Computed values

- TiV2 (space group #227): TPSS calculated band gap 0.00 eV
- Li2Mg3F8 (space group #166), constrained to the Li2Mn3F8 lattice: LDA calculated band gap 6.05 eV
- HfTi3O8 (space group C222), +4.5% biaxial strain in the (010) plane: optB88-vdW calculated band gap 1.90 eV
- AuAlO2 (space group #107), pressure: 8 GPa: PBE+D3(BJ) calculated band gap 0.00 eV
- stannic oxide (space group #137): revPBE calculated band gap 0.73 eV; vs measured: SnO2 (phase not stated): band gap 3.6 eV (macroscopic bulk)
- Li2TaPO6 (space group #83), pressure: 4 GPa: PBE calculated band gap 1.91 eV
- Bi2Te3, sheet, +0.5% biaxial strain in its plane: PBEsol calculated band gap 0.90 eV
- SnSe2 (space group I-42d): PBEsol calculated band gap 0.97 eV; vs measured: SnSe2 (CdI2 type, P-3m1): band gap 1.03 eV (single crystal, 77 K, indirect, forbidden transitions, phonon energy ignored, optical absorption edge)